| Crystal | Space group | System | Functional | Remark | Result |
|---|---|---|---|---|---|
| polar Pca2₁ ZrO2 containing Mg on 3.12% of cation sites together with compensating O-site vacancies on 1.56% of O sites | - | (111) film with εxx = εyy = -1% in the film plane, one quasirandom Zr31MgO63 supercell, monodomain, index 1 for the long axis, index 3 for the polarization direction relative to fluorite | r2SCAN+rVV10 | not checked against measurements | C11 382 GPa; C22 383 GPa; C33 374 GPa; C23 128 GPa; C13 119 GPa; C12 153 GPa |
| amorphous InGaZnO4 (cooled at 3 K/ps) | - | O atom (bonded to 1 In, 1 Ga and 1 Zn; 3.62 Å from the defect) at interstitial H (charge -1; as a hydroxyl; nearest metals Zn at 2.5 Å, Ga at 2.7 Å, Ga at 2.8 Å, Zn at 2.8 Å and In at 2.9 Å) | r2SCAN | not checked against measurements; a learned potential made the glass; metals trap two of the electrons, and in HSE06 such forms are almost never as stable as charge +1; without the cell's charged background, about 0.2 eV higher per unit of positive charge; with the core hole its sign may differ | O 1s binding energy shift in the initial-state approximation, relative to the O mean in the pristine film -0.34 eV; initial-state O 1s core-level binding energy shift relative to the same atom in the defect-free structure -0.19 eV |
| isolated Cu adatom on Rh(111) under 3% biaxial compressive strain | - | - | transition-state theory on RPBE with PBEsol's prefactor | not checked against measurements | k_hop per path along the easiest direction (T = 25 °C) 5.5e+10 s⁻¹ |
| O_i in a-In-Zn-O (In:Zn = 2:1) | - | O_a–O_b peroxo species when q = 0, r(O_a–In) = 2.07, 2.37 Å, r(O_b–Zn) = 2.02 Å, r(O_b–In) = 2.26, 2.28 Å | HSE06 | a learned potential made the glass; not checked against measurements, and a related check on crystals missed; a single hole may be bound too weakly; one site in one model; includes a lasting rearrangement of the glass | U_eff -0.83 eV |
| gaseous ReOF2 | - | name: difluorooxorhenium | ωB97M-V//ωB97X-D3(BJ) | - | ground-state spin multiplicity (2S + 1) 2 |
| slab model of the orthorhombic Pca21 HfO2 (110) surface (free-standing, 6 cation layers) | - | polar axis ∥ c, adsorbate-free | r2SCAN+rVV10 | not checked against measurements | CN_eff (cation layer 1 from the surface, two-face average) 5.3; CN_eff (cation layer 2 from the surface, two-face average) 6.7; CN_eff (cation layer 3 from the surface, two-face average) 6.9 |
| aqueous half-reaction [FeCl(H2O)5]²⁺ + e⁻ ⇌ [FeCl(H2O)5]⁺ | - | - | PBE0-D3(BJ)/SMD//B3LYP-D4 with no outer waters and a literature proton hydration energy | the same calculation in ωB97M-V/SMD missed its lab check; the method's mean absolute error on like measurements is 0.38 V | E° vs SHE 1.23 V |
| corundum (Al2O3) | - | Si–vacancy defect pair (Si(Al)–V(O)), charge 0, spin 1/2, about C1 symmetry, nucleus: Si with 3 O at 1.78 to 1.93 Å, part of the defect and with the most spin | r2SCAN on HSE06 geometries | this charge is never the stable one; the isotropic part lacks core polarization | A_iso(²⁹Si) -1688 MHz; anisotropic part b of the silicon-29 hyperfine interaction (where A∥ = a + 2b) -15.2 MHz |
| an adlayer of atomic O on Si-terminated Mo3Si(110) | - | 1.35 nm² cell | optB88-vdW//rev-vdW-DF2 | not checked against measurements; the surface itself rearranges; may be far too high, as forms that rebuild the surface were set aside | mean formation energy per adsorbate at 17.0 per nm², against O2(g) -3.15 eV |
| single Ag atom on freestanding GaSe monolayer with one Se vacancy in the top Se layer | - | as-landed position, atom supplied from below | r2SCAN+rVV10 | this method missed its lab check | Δz from the sheet mid-plane (positive upward) -4.02 Å |
| clean W(110) | - | C atom (in CO; bonded to O, and to 4 W of the surface) of the adsorbed product of the step CoCp(CO)2 → Co(C5H5)(CO)* + CO*, adsorbed at a surface density of 0.88 × 10¹⁴ per cm² | PBEsol ΔSCF on r2SCAN+rVV10 geometries | its lab check passed, but had no case like this; the product may have lower forms | binding energy Eb of the carbon 1s level with respect to the Fermi energy after calibration to one experimental line 284.98 eV |
| bare GaN(10-10) | - | surface Ga atom (bonded to 3 N, and to F of the adsorbate; level with the adsorbate-free surface's top heavy atom) beside reacted HF (split into F (on Ga) and H (on N)), coverage 1.01 per nm² | PBEsol ΔSCF on r2SCAN+rVV10 geometries | its lab check passed, but had no case like this; other products may be lower | Ga 2p3/2 chemical shift referenced to the substrate's own Ga 2p3/2 line 0.36 eV |
| reaction 3/4 [Al(N(CH3)2)3]2(g) + IrCl(CO)3(g) → IrAl(s) + 1/2 Al(N(CH3)2)Cl2(g) + 4 CH3NCH2(g) + 3 CO(g) + 2 H2(g) | - | - | rev-vdW-DF2 | this method missed its lab check, putting depositions too far uphill | electronic energy change of the reaction, ΔE 6.20 eV; ΔG_rxn (200 °C, each gas at 1 bar) -0.29 eV; ΔG_rxn (300 °C, each gas at 1 bar) -1.45 eV; ΔG_rxn (400 °C, each gas at 1 bar) -2.61 eV |
| amorphous SiO2 surface with an OH density of 4.1 nm⁻² | - | Mo(CO)6 adsorbed on a full inhibitor layer of butyl(dimethylamino)dimethylsilane (bound by SiMe2(nBu)(NMe2) + H* → SiC6H15* + C2H7N; 2.1 per nm²), less one molecule per cell,, lateral cell area: 1.45 nm² | transition-state theory on HSE06-D3(BJ)//r2SCAN+rVV10 | not checked against measurements; one patch of a glass that a learned potential made; the slab has a lower form; with estimated vibrations | Arrhenius activation energy for molecular desorption (250 °C) 0.52 eV; log10 of the molecular desorption rate constant in s⁻¹ at 150 °C 10.1; log10 of the molecular desorption rate constant in s⁻¹ at 250 °C 11.4; log10 of the molecular desorption rate constant in s⁻¹ at 350 °C 12.2 |
| delta-Ni5Ga3 | - | (110) surface on top, [001] current flow, single-crystal, purely diffuse surfaces, a the shorter of the a and b axes | r2SCAN + a Boltzmann size-effect model | not checked against measurements; its bulk resistivity comes from a calculation that missed its lab check | ρ(295 K) of a square wire, w = h = 5 nm 34.5 μΩ·cm; ρ(295 K) of a square wire, w = h = 10 nm 24.0 μΩ·cm; ρ(295 K) of a square wire, w = h = 20 nm 18.4 μΩ·cm |
| amorphous Ga-Zn oxide (Ga:Zn = 1:1) | - | O atom (bonded to 1 Ga and 3 Zn at 1.82 to 2.05 Å), defect-free, quenched sample 1 | r2SCAN | such values missed their lab check; a learned potential made the glass | ¹⁷O quadrupolar coupling constant C_Q -2.64 MHz; electric-field-gradient (EFG) asymmetry η 0.64 |
| CoSi2 | Fm-3m | Si-site Mo (Mo(Si)) | LAK + defect scattering theory | not checked against measurements | dilute-limit defect resistivity per at.% 13.6 μΩ cm per at.% |
| sulfur at a Σ5 coincidence-site-lattice symmetric tilt boundary in fcc Cu, (210) plane and [001] tilt axis | - | occupying Cu lattice sites, 1.17 solutes per nm² | r2SCAN + Landauer transport | this method missed its lab check on pure metals' clean boundaries | solute-induced increase in specific grain boundary resistance 0.179 fΩ m²; resistance–area product (RA) 0.321 fΩ m²; mean electron reflection probability 27.1 %; area-normalised Landauer conductance, G/A 0.8439 ×10¹⁵ S/m² |
| single Sb atom on free-standing ML 1T-TiS2 with a top-bottom S vacancy pair at the shortest possible separation | - | saddle-point geometry for through-sheet diffusion | r2SCAN+rVV10 | the spin state depends on the k-mesh | Hirshfeld spin population of Sb, N↑ − N↓ 0.00 Bohr magnetons; net magnetic moment (spin) 2.99 Bohr magnetons |
| monoclinic P21/c HfO2 with 18.8% cation-site Sm doping and 4.69% of O sites vacant for charge compensation | - | fully relaxed, single Hf26Sm6O61 SQS | LDA | - | ⟨ε^S⟩, static relative permittivity 17.2; lowest principal static dielectric constant at constant strain 15.2; middle eigenvalue of the static dielectric tensor at fixed strain 17.7; largest eigenvalue of the static dielectric tensor at fixed strain 18.7 |
| single Zn atom on freestanding 1H-WS2 monolayer with two adjacent S vacancies in the top S layer | - | saddle-point geometry for through-sheet diffusion | r2SCAN+rVV10 | - | Δz from the sheet mid-plane (positive upward) -0.58 Å; net Bader charge of Zn 0.26 e; Hirshfeld spin population of Zn, N↑ − N↓ 0.00 Bohr magnetons; net magnetic moment (spin) 0 Bohr magnetons; nearest-neighbour Zn–S distance 2.15 Å; nearest-neighbour Zn–W distance 2.37 Å |
| gas-phase reaction SiCl3CH2CHCH2 → CH2CHCH2 + SiCl3 | - | - | RPBE//PBE0-D3(BJ) | not checked against measurements | reaction enthalpy at 298 K 252.2 kJ/mol |
| atomic H on Ni(111) | - | - | r2SCAN+rVV10//rev-vdW-DF2 | the same calculation in rev-vdW-DF2 missed its lab check | formation energy E_f with respect to gaseous H2 -0.60 eV |
| gaseous Ni(PMe3) | - | name: (trimethylphosphine)nickel | ωB97M-V//ωB97X-D3(BJ) | a ground state's spin is unsure | S–T gap E_triplet − E_singlet (without ZPVE) 0.12 eV |
| a shorted capacitor of wurtzite GaN (0001) between Re(0001) electrodes | - | 8 cation planes thick, hcp Re strained to fit the film, abrupt single-domain model | LDA on r2SCAN+rVV10 geometries | the same calculation in HSE06 missed its lab check; a band edge may be pinned at the Fermi level; in GaN, electron barriers came out too high and hole barriers too low | conduction-band offset from the electrode Fermi level (P away from the interface) 0.15 eV; electron SBH at the interface on the head side of the polarization vector 1.03 eV; φBp at the interface where P points from the electrode into the film 1.79 eV; hole injection barrier at the electrode to which the polarization points 0.92 eV |
| interstitial O at the (011) twin boundary in MnP-type NiSi | - | 3.01 solute atoms per nm² | LAK + Landauer transport | the same calculation in r2SCAN missed its lab check on pure metals' clean boundaries; may not be converged | solute-induced increase in specific grain boundary resistance -0.020 fΩ m²; resistance–area product (RA) 1.87 fΩ m²; mean electron reflection probability 51.1 %; area-normalised Landauer conductance, G/A 0.2738 ×10¹⁵ S/m² |
| vacant O site near the boundary between HfO2 and GaN(0001) | - | 2.5 Å deep in a-HfO2 on Ga-face GaN (0001), interface 1, 3 Hf neighbours | HSE06 | one site in one model | total spin moment in charge state +2 0.00 Bohr magnetons; shortest distance between Hf atoms on opposite sides of the vacancy, charge state +2 3.67 Å |
| an isolated pair of neutral Cd and Sn atoms | - | lowest electronic state found, relative to the separate atoms | scalar-relativistic r2SCAN | not checked against measurements | two-body interaction energy at 2.4 Å separation -0.342 eV; two-body interaction energy at 2.6 Å separation -0.713 eV |
| gas-phase dissociative ionization e⁻ + AlCpCl2 → AlCpCl + Cl⁺ + 2 e⁻ | - | - | PBE0-D3(BJ)//ωB97X-D3(BJ) | not checked against measurements | thermochemical threshold at 0 K 17.70 eV |
| (110) surface of molybdenum with a 2×1 superstructure of oxygen in threefold hollows at half-monolayer coverage | - | Si atom (bonded to H and 3 C) of intact adsorbed SiHMe3, adsorbed at a surface density of 0.89 × 10¹⁴ per cm² | PBEsol ΔSCF on r2SCAN+rVV10 geometries | its lab check passed, but had no case like this; at best metastable, as a reacted form is lower | binding energy Eb of the silicon 2p3/2 level with respect to the Fermi energy after calibration to one experimental line 100.20 eV |
| gaseous BMe2(Me-amd) | - | Me-amd: N,N'-dimethylacetamidinato | PBE0-D3(BJ) | - | permanent electric dipole moment 3.77 D; highest occupied molecular orbital (HOMO) energy -6.20 eV; calculated H-L gap 5.84 eV; E_ZPVE 551.5 kJ/mol; standard molar entropy at 298 K 455 J/(mol K); strongest IR band position (harmonic) 1635 cm⁻¹ |
| gas-phase reaction TaF4(SMe) → TaF4 + SMe | - | - | a collision-limit estimate on r2SCAN-D4//PBE0-D3(BJ) | not checked against measurements | log10 of an upper bound on the high-pressure rate constant in s⁻¹ at 200 °C -16.2; log10 of an upper bound on the high-pressure rate constant in s⁻¹ at 300 °C -10.2; log10 of an upper bound on the high-pressure rate constant in s⁻¹ at 400 °C -5.9 |